Computed values

Task: estimate the GGA-PBEsol result for MnFeB8 [P2/m].
Answer: formation energy -0.28 eV per atom

Task: estimate the r2SCAN+D3(BJ)-ATM result for Sn5Te6 [No. 12].
Answer: formation energy -0.24 eV per atom

Q: What does SevenNet-l3i5+D3(BJ) (machine-learned potential) give for ordered Cd0.5Zn0.5O [No. 156]?
A: The formation energy is -1.18 eV per atom.

Task: estimate the vdW-DF3-opt1 result for RuIrCuAl [No. 99] (remark: doubtful: it includes the strain energy of another functional's geometry).
Answer: formation energy -0.18 eV per atom

Q: What does GGA-PBEsol give for Cr4Ru [No. 87]?
A: The formation energy is 0.07 eV per atom.

Task: estimate the PET-MAD-S 1.6 (machine-learned potential) result for MgAgSn [No. 216].
Answer: formation energy -0.16 eV per atom

Task: estimate the DFT-LDA result for a two-dimensional (2D) nanosheet of AlB3N2P2 [No. 8] (1 layer) (remark: doubtful: it includes the strain energy of another functional's geometry).
Answer: formation energy -0.39 eV per atom

Task: estimate the WC result for SiSO [I212121].
Answer: formation energy -1.61 eV per atom

Q: What does DFT-LDA give for a sheet of Zr2Sn3S7Se3 [Cm] (1 layer) (remark: doubtful: it includes the strain energy of another functional's geometry)?
A: The formation energy is -0.83 eV per atom.

Q: What does GGA-PBEsol give for Mn4Ru4Rh4Si3Ge [No. 215]?
A: The formation energy is -0.47 eV per atom.

Task: estimate the r²SCAN result for FeNi5W2 [I4/mmm].
Answer: formation energy 0.17 eV per atom

Task: estimate the PET-MAD-S 1.6 (machine-learned potential) result for Ca2Ag3In2 [No. 12].
Answer: formation energy -0.33 eV per atom

Q: What does DFT-LDA give for Au4Ag2Li2Cd [No. 12] (remark: doubtful: it includes the strain energy of another functional's geometry)?
A: The formation energy is -0.29 eV per atom.

Q: What does HSE give for Hf3Ag [No. 223] (remark: doubtful: it includes the strain energy of another functional's geometry)?
A: The formation energy is 0.13 eV per atom.

Q: What does MACE-MPA-0 (machine-learned potential) give for Y2Ge3N4O3 [P-421m]?
A: The formation energy is -1.44 eV per atom.

Task: estimate the PET-OMAD-S (machine-learned potential) result for Pd6Te5S [R32].
Answer: formation energy -0.31 eV per atom